First-principles data

With transition-state theory on optB88-vdW//r2SCAN+rVV10, we obtain for the reaction CoCp2 → Co(C5H5)* + C5H5* (CoCp2 = bis(cyclopentadienyl)cobalt) on clean Mo(110) surface (A = 1.12 nm², P = 10 Pa) (remark: r2SCAN+rVV10 missed its lab check on sticking probabilities; crowded by its periodic images; from a constrained structure, not a true saddle; the adsorbed molecule has a nearly broken bond; with estimated vibrations) a log10(net TOF / s⁻¹) at 150 °C, without competing reactions of 0.0, a log10(net TOF / s⁻¹) at 250 °C, without competing reactions of 2.5, a log10(net TOF / s⁻¹) at 350 °C, without competing reactions of 3.9 and a log10(net TOF / s⁻¹) at 450 °C, without competing reactions of 4.1.

With transition-state theory on optB88-vdW//r2SCAN+rVV10, we obtain for the reaction Hf(NMe2)4 → C8H23HfN4* + H* (by C-H scission; Hf(NMe2)4 = tetrakis(dimethylamido)hafnium) at a full inhibitor layer of butanethiol (bound by BuSH → C4H9S* + ½ H2; 6.1 per nm²) on clean W(110) surface (A = 1.48 nm², P = 10 Pa) (remark: not checked against measurements; from a constrained structure, not a true saddle; the final products' energy is unknown; with estimated vibrations) a log10(net TOF / s⁻¹) at 150 °C, without competing reactions of -84.8, a log10(net TOF / s⁻¹) at 250 °C, without competing reactions of -69.9 and a log10(net TOF / s⁻¹) at 350 °C, without competing reactions of -59.7.

With transition-state theory on optB88-vdW//r2SCAN+rVV10, we obtain for the reaction [C5H4N]* + Ru(tmm)(CO)3 → [C5H4N]Ru(tmm)(CO)2* + CO (Ru(tmm)(CO)3 = tricarbonyl(trimethylenemethane)ruthenium) at a full inhibitor layer of pyridine (bound by pyridine → C5H4N* + ½ H2; 4.7 per nm²), less one molecule per cell, on clean Cu(111) surface (A = 1.48 nm², P = 10 Pa) (remark: not checked against measurements; from a constrained structure, not a true saddle; the final products' energy is unknown; with estimated vibrations) a log10(net TOF / s⁻¹) at 150 °C, without competing reactions of -30.5, a log10(net TOF / s⁻¹) at 250 °C, without competing reactions of -24.9 and a log10(net TOF / s⁻¹) at 350 °C, without competing reactions of -21.0.

With transition-state theory on optB88-vdW//r2SCAN+rVV10, we obtain for the reaction [C4H12NSi]* + Mo(MeCp)(CO)2(NO) → [C4H12NSi]Mo(MeCp)(CO)(NO)* + CO (Mo(MeCp)(CO)2(NO) = dicarbonyl(methylcyclopentadienyl)(nitrosyl)molybdenum) at a full inhibitor layer of bis(dimethylamino)dimethylsilane (bound by SiMe2(NMe2)2 + H* → SiC4H12N* + C2H7N; 2.1 per nm²) on amorphous SiO₂ surface bearing 4.1 OH groups per nm² (A = 1.45 nm², P = 10 Pa) (remark: not checked against measurements; an unconfirmed saddle; one patch of a glass that a learned potential made; the slab has a lower form; with estimated vibrations) a log10(net TOF / s⁻¹) at 150 °C, without competing reactions of -13.1, a log10(net TOF / s⁻¹) at 250 °C, without competing reactions of -10.8 and a log10(net TOF / s⁻¹) at 350 °C, without competing reactions of -9.2.

With transition-state theory on optB88-vdW//r2SCAN+rVV10, we obtain for the reaction [C2H5S]* + Mo(CO)6 → [C2H5S]Mo(CO)5* + CO at a full inhibitor layer of ethanethiol (bound by EtSH → C2H5S* + ½ H2; 5.0 per nm²) on clean TiN(100) (A = 1.78 nm², P = 10 Pa) (remark: not checked against measurements; an unconfirmed saddle; its electronic state is in doubt; other bonds change too; with estimated vibrations) a log10(net TOF / s⁻¹) at 150 °C, without competing reactions of -14.4, a log10(net TOF / s⁻¹) at 250 °C, without competing reactions of -12.0 and a log10(net TOF / s⁻¹) at 350 °C, without competing reactions of -10.4.

Calculations on the reaction [C8H17S]* + Hf(NMe2)4 → NMe2* + [C8H17S]Hf(NMe2)3 (Hf(NMe2)4 = tetrakis(dimethylamido)hafnium) at a full inhibitor layer of 1-octanethiol (bound by OctSH + OH* → C8H17S* + H2O; 4.2 per nm²), less one molecule per cell, on amorphous HfO₂ surface bearing 6.7 OH groups per nm² (A = 1.19 nm², P = 10 Pa) with transition-state theory on optB88-vdW//r2SCAN+rVV10 (remark: not checked against measurements; from a constrained structure, not a true saddle; one patch of a glass that a learned potential made; the products lie above the transition state; the separated products may be too high; with estimated vibrations) yield a log10(net TOF / s⁻¹) at 150 °C, without competing reactions of -5.9, a log10(net TOF / s⁻¹) at 250 °C, without competing reactions of -6.0 and a log10(net TOF / s⁻¹) at 350 °C, without competing reactions of -6.3.

Calculations on the reaction Ru(EtCp)(dmpd) → Ru(EtCp)* + dmpd* (Ru(EtCp)(dmpd) = (2,4-dimethylpentadienyl)(ethylcyclopentadienyl)ruthenium) on clean distorted cubic-phase TaN(100) (A = 1.54 nm², P = 10 Pa) with transition-state theory on r2SCAN+rVV10 (remark: this method missed its lab check on sticking probabilities; a higher saddle may lie on the way; a structure isn't fully relaxed; an unconfirmed saddle; crowded by its periodic images; its electronic state is in doubt; the adsorbed molecule has a nearly broken bond; the ideal slab's distortion is peculiar to this cell; with estimated vibrations) yield a log10(net TOF / s⁻¹) at 150 °C, without competing reactions of -8.6, a log10(net TOF / s⁻¹) at 250 °C, without competing reactions of -4.4, a log10(net TOF / s⁻¹) at 350 °C, without competing reactions of -1.5 and a log10(net TOF / s⁻¹) at 450 °C, without competing reactions of 0.5.

With transition-state theory on optB88-vdW//r2SCAN+rVV10, we obtain for the reaction RuCp2 → Ru(C5H5)* + C5H5* (RuCp2 = bis(cyclopentadienyl)ruthenium) on clean Co(0001) surface (A = 0.84 nm², P = 10 Pa) (remark: r2SCAN+rVV10 missed its lab check on sticking probabilities; a higher saddle may lie on the way; crowded by its periodic images; the adsorbed molecule has a nearly broken bond; the product can fall back, so it assumes a further step that takes 1 s) a log10(net TOF / s⁻¹) at 150 °C, without competing reactions of 2.7, a log10(net TOF / s⁻¹) at 250 °C, without competing reactions of 3.9, a log10(net TOF / s⁻¹) at 350 °C, without competing reactions of 3.7 and a log10(net TOF / s⁻¹) at 450 °C, without competing reactions of 2.1.

With transition-state theory on optB88-vdW//r2SCAN+rVV10, we obtain for the reaction Ru(acac)2(CO)2 → RuC12H14O6* (in which the surface's O-H bond parts; Ru(acac)2(CO)2 = bis(acetylacetonato)dicarbonylruthenium) on wurtzite CoO(0001) with 5.7 bridging OH per nm² (a model of cobalt's native oxide) (1.40 nm² cell, gas at 10 Pa) (remark: r2SCAN+rVV10 missed its lab check on sticking probabilities; a lower, reacted state exists; the product can fall back, so it assumes a further step that takes 1 s; this method nearly closes the oxide's gap) a log10(net TOF / s⁻¹) at 150 °C, without competing reactions of -0.6, a log10(net TOF / s⁻¹) at 250 °C, without competing reactions of -3.0, a log10(net TOF / s⁻¹) at 350 °C, without competing reactions of -5.2 and a log10(net TOF / s⁻¹) at 450 °C, without competing reactions of -6.7.

With transition-state theory on rev-vdW-DF2//r2SCAN+rVV10, we obtain for the reaction [C6H6N]* + HfCl4 → Cl* + [C6H6N]HfCl3 at a full inhibitor layer of aniline (bound by aniline → C6H6N* + ½ H2; 4.3 per nm²), less one molecule per cell, on bare NiAl(110) (0.92 nm² cell, gas at 10 Pa) (remark: not checked against measurements; from a constrained structure, not a true saddle; with estimated vibrations) a log10(net TOF / s⁻¹) at 150 °C, without competing reactions of -0.3, a log10(net TOF / s⁻¹) at 250 °C, without competing reactions of -0.3 and a log10(net TOF / s⁻¹) at 350 °C, without competing reactions of -0.2.

With transition-state theory on optB88-vdW//r2SCAN+rVV10, we obtain for the reaction AlMe2(OiPr) → C5H12AlO* + H* (by C-H scission; AlMe2(OiPr) = isopropoxodimethylaluminium) on disordered RuO₂ on Ru(0001) with an OH density of 3.8 nm⁻² (ruthenium native-oxide model) (A = 1.57 nm², P = 10 Pa) (remark: r2SCAN+rVV10 missed its lab check on sticking probabilities; a by-product's leaving isn't counted; a lower, reacted state exists; a structure isn't fully relaxed; its electronic state is in doubt; one patch of a glass that a learned potential made; other bonds change too; the adsorbed molecule has a nearly broken bond; the product can fall back, so it assumes a further step that takes 1 s; the reference surface relaxed to a lower form; with estimated vibrations) a log10(net TOF / s⁻¹) at 150 °C, without competing reactions of -11.1, a log10(net TOF / s⁻¹) at 250 °C, without competing reactions of -6.5, a log10(net TOF / s⁻¹) at 350 °C, without competing reactions of -4.2 and a log10(net TOF / s⁻¹) at 450 °C, without competing reactions of -3.5.

With transition-state theory on r2SCAN+rVV10, we obtain for the reaction N-H* + Y(MeCp)3 → N-Y(MeCp)2* + MeCpH (Y(MeCp)3 = tris(methylcyclopentadienyl)yttrium) on amorphous Si₃N₄ surface with 4.3 NH₂ nm⁻² and 4.3 NH nm⁻² (A = 1.16 nm², P = 10 Pa) (remark: this method missed its lab check on sticking probabilities; its edge-sharing tetrahedra may be unusually reactive; one patch of a glass that a learned potential made; the reference surface relaxed to a lower form; the slab has a lower form) a log10(net TOF / s⁻¹) at 150 °C, without competing reactions of 0.1, a log10(net TOF / s⁻¹) at 250 °C, without competing reactions of 0.4, a log10(net TOF / s⁻¹) at 350 °C, without competing reactions of -0.1 and a log10(net TOF / s⁻¹) at 450 °C, without competing reactions of -0.4.

Calculations on the reaction HfCl4 → HfCl3* + Cl* at a full inhibitor layer of (dimethylamino)dimethyl(octyl)silane (bound by SiMe2(nOct)(NMe2) → SiC12H28N* + ½ H2; 1.9 per nm²), less one molecule per cell, on clean Ru(0001) surface (A = 1.57 nm², P = 10 Pa) with transition-state theory on optB88-vdW//r2SCAN+rVV10 (remark: not checked against measurements; from a constrained structure, not a true saddle; the inhibitors move aside, over an unknown barrier; the rate leaves out the wait in a deeper state, so may be far too fast; the reference layer relaxed to a lower form; the top may be a constrained point on the way into the layer; with estimated vibrations) yield a log10(net TOF / s⁻¹) at 150 °C, without competing reactions of 4.2, a log10(net TOF / s⁻¹) at 250 °C, without competing reactions of 4.1 and a log10(net TOF / s⁻¹) at 350 °C, without competing reactions of 3.9.

With transition-state theory on optB88-vdW//r2SCAN+rVV10, we obtain for the reaction Ru(tmm)(CO)3 → Ru(tmm)(CO)2* + CO (Ru(tmm)(CO)3 = tricarbonyl(trimethylenemethane)ruthenium) at a full inhibitor layer of butanethiol (bound by BuSH + OH* → C4H9S* + H2O; 4.1 per nm²), less one molecule per cell, on amorphous MoO₃, OH coverage 4.1 nm⁻² (native MoOx model) (A = 1.46 nm², P = 10 Pa) (remark: not checked against measurements; from a constrained structure, not a true saddle; one patch of a glass that a learned potential made; with estimated vibrations) a log10(net TOF / s⁻¹) at 150 °C, without competing reactions of -13.3, a log10(net TOF / s⁻¹) at 250 °C, without competing reactions of -10.7 and a log10(net TOF / s⁻¹) at 350 °C, without competing reactions of -8.9.

Calculations on the reaction Si-H* + RuO4 → Si-(RuO4·H)* on fully H-covered 4H-SiC(0001) with one adatom on each top Si site (A = 0.98 nm², P = 10 Pa) with transition-state theory on rev-vdW-DF2//r2SCAN+rVV10 (remark: this method missed its lab check on sticking probabilities; on the hexagonally stacked one of this polytype's two terraces; with estimated vibrations) yield a log10(net TOF / s⁻¹) at 150 °C, without competing reactions of -1.7, a log10(net TOF / s⁻¹) at 250 °C, without competing reactions of -1.1, a log10(net TOF / s⁻¹) at 350 °C, without competing reactions of -0.7 and a log10(net TOF / s⁻¹) at 450 °C, without competing reactions of -0.4.

With transition-state theory on HSE06-D3(BJ)//r2SCAN+rVV10, we obtain for the reaction Ru(dmpd)* + H2 → RuH(dmpd)* + H* (with that H on an atom that held the fragment) on hydroxylated monoclinic ZrO2(-111), with 4.5 bridging OH per nm², carrying the product of O-H* + Ru(dmpd)2 → O-Ru(dmpd)* + Hdmpd (A = 1.33 nm², P = 10 Pa) (remark: not checked against measurements; includes a rearrangement of the surface; the precursor's own reaction is doubtful; the product can fall back, so it assumes a further step that takes 1 s) a log10(net TOF / s⁻¹) at 150 °C, without competing reactions of -4.9, a log10(net TOF / s⁻¹) at 250 °C, without competing reactions of -6.0, a log10(net TOF / s⁻¹) at 350 °C, without competing reactions of -6.7 and a log10(net TOF / s⁻¹) at 450 °C, without competing reactions of -7.3.

Calculations on the reaction Ru(C5H5)* + H2 → RuH(C5H5)* + H* (with that H on an atom that held the fragment) on amorphous Al2O3 with 7.2 OH per nm², carrying the product of O-H* + RuCp2 → O-Ru(C5H5)* + CpH (1.11 nm² cell, gas at 10 Pa) with transition-state theory on r2SCAN+rVV10 (remark: not checked against measurements; a bond of the adsorbed molecule is much longer than in the gas; one patch of a glass that a learned potential made; the product can fall back, so it assumes a further step that takes 1 s; the slab has a lower form) yield a log10(net TOF / s⁻¹) at 150 °C, without competing reactions of -14.1, a log10(net TOF / s⁻¹) at 250 °C, without competing reactions of -13.4, a log10(net TOF / s⁻¹) at 350 °C, without competing reactions of -13.0 and a log10(net TOF / s⁻¹) at 450 °C, without competing reactions of -12.7.

With transition-state theory on rev-vdW-DF2//r2SCAN+rVV10, we obtain for the reaction [C4H7O]* + MoCl5 → Cl* + [C4H7O]MoCl4* at a full inhibitor layer of butanal (bound by butanal → C4H7O* + ½ H2; 5.4 per nm²) on clean Pt(111) surface (A = 1.67 nm², P = 10 Pa) (remark: not checked against measurements; an unconfirmed saddle; the adsorbed precursor is ionized, so this holds only at about one per cell; the product can fall back, so it assumes a further step that takes 1 s; the reference layer relaxed to a lower form; with estimated vibrations) a log10(net TOF / s⁻¹) at 250 °C, without competing reactions of -25.1, a log10(net TOF / s⁻¹) at 400 °C, without competing reactions of -22.6 and a log10(net TOF / s⁻¹) at 550 °C, without competing reactions of -20.9.